## Ni<sub>2</sub>Ge<sub>3</sub>O<sub>8</sub>(1 0 0) surface (C2/m), 4.7 Å film
r²SCAN results
total magnetic moment per atom: 0.31 μ_B/atom

## V3Mn2Co (P4/mmm)
r²SCAN results
remark: doubtful
total magnetic moment per atom: 0.30 μ_B/atom

## Fe<sub>3</sub>Al<sub>4</sub> intermetallic (I4/mmm), (1 0 0) surface, 7.4 Å film
PBEsol results
total magnetic moment per atom: 0.68 μ_B/atom

## manganese aluminum tin carbide Mn<sub>4</sub>AlSnC<sub>2</sub> (P-6m2)
LDA results
remark: not the ground state
total magnetic moment per atom: 0.95 μ_B/atom

## TiNi<sub>3</sub>Al<sub>4</sub> intermetallic (I4/mmm), (1 0 0) surface, 3.9 Å film
PBEsol results
total magnetic moment per atom: 0.13 μ_B/atom

## MnCoFe<sub>3</sub>Ni<sub>3</sub> intermetallic (I4mm)
PBEsol results
total magnetic moment per atom: 1.55 μ_B/atom

## Ir2PtCo3 (P4/mmm)
PBEsol results
total magnetic moment per atom: 0.59 μ_B/atom

## Mn2FeGa (F-43m), (110) surface, 8.0 Å film
PBEsol results
remark: doubtful: the cells may be in different spin or electronic states, so their differences needn't come from the stated change
total magnetic moment per atom: 0.55 μ_B/atom

## rubidium chromium selenide RbCrSe<sub>2</sub> (P-3m1), (11-20) surface, 7.6 Å film
mBEEF results
total magnetic moment per atom: 0.75 μ_B/atom

## barium cobalt nitride Ba<sub>2</sub>CoN<sub>2</sub> (C2/m)
HISS results
total magnetic moment per atom: 0.40 μ_B/atom

## manganese sulfide MnS<sub>2</sub> (R-3m)
rVV10+SOC results
total magnetic moment per atom: 0.98 μ_B/atom

## rubidium lithium chromium iodide Rb<sub>2</sub>LiCrI<sub>6</sub> (P-3m1), (10-10) surface, 13.6 Å film
r²SCAN results
total magnetic moment per atom: 0.30 μ_B/atom

## MoGeO<sub>4</sub>(1 1 0) surface (I4<sub>1</sub>md), 4.5 Å film
LDA results
total magnetic moment per atom: 0.00 μ_B/atom

## Cr2TeO6, (001) film, about 9 Å thick, with Se for the outermost O
HSE12s results
total magnetic moment per atom: 0.68 μ_B/atom

## CrSeI (P21/m), sheet, 1 layer
r²SCAN+SOC results
total magnetic moment per atom: 1.00 μ_B/atom

## Fe4Co (Fmmm)
r²SCAN results
total magnetic moment per atom: 2.50 μ_B/atom